DFT results

crystal; space group; case; functional; γ_surf [J/m2]
CdHgTe2; P3m1; (11-20) surface, 6.9 Å film; PBEsol; 0.21